DFT results

a fit to the RPA's screening (on r2SCAN's bands) run on orthorhombic lithium metathiogermanate in Cmc21 finished: inverse screening length = 1.20 Å⁻¹
a fit to the RPA's screening (on r2SCAN's bands) run on Rb2TiTe3O12 in R-3m finished: inverse screening length = 1.34 Å⁻¹
a fit to the RPA's screening (on r2SCAN's bands) run on monoclinic SnHg7Mg8O16 in C2/m finished: inverse screening length = 1.24 Å⁻¹
a fit to the RPA's screening (on r2SCAN's bands) run on orthorhombic HgCu2SiS4 in Pmn21 finished: inverse screening length = 1.29 Å⁻¹
a fit to the RPA's screening (on r2SCAN's bands) run on monoclinic NbMg2N3 in C2/c finished: inverse screening length = 1.35 Å⁻¹
a fit to the RPA's screening (on r2SCAN's bands) run on SrAg2SnS4 in I222 finished: inverse screening length = 1.26 Å⁻¹
a fit to the RPA's screening (on r2SCAN's bands) run on monoclinic ZnAg2SiTeSe3 in Cm finished: inverse screening length = 1.21 Å⁻¹
a fit to the RPA's screening (on r2SCAN's bands) run on trigonal Ga2Mg2SeS4 in P-3m1 finished: inverse screening length = 1.25 Å⁻¹
a fit to the RPA's screening (on r2SCAN's bands) run on alpha-sodium vanadium trioxide finished: inverse screening length = 1.30 Å⁻¹
a fit to the RPA's screening (on r2SCAN's bands) run on monoclinic Ga2SrAs2 in P2/m finished: inverse screening length = 1.19 Å⁻¹